DFT-r2SCAN predicts that Ba3ZnGa2 (Cmmm) has an average Bader volume of Ba of 30.4 Å3, an average Bader volume of Zn of 35.5 Å3 and an average Bader volume of Ga of 38.3 Å3.

DFT-HSE06 gives Na3LiU3S8 (R-3m, no. 166) a computed smallest direct gap of 2.36 eV.

DFT-r2SCAN predicts that Mg14NbSb (P-6m2) has a computed band-gap energy of 0.00 eV.

DFT-r2SCAN predicts that Hf3Ir6Si5 (Pmmn, no. 59) has a free-carrier plasma frequency of 1.86 eV, a Fermi velocity vF (rms) of 2.93 ×10⁵ m/s, a ρ0λ product of 46.1 ×10⁻¹⁶ Ω m², a lowest plasma frequency ωp of 1.39 eV, an ωp,max of 2.33 eV and a resistivity scaling figure of merit ρλ for the best axis of 30.8 ×10⁻¹⁶ Ω m².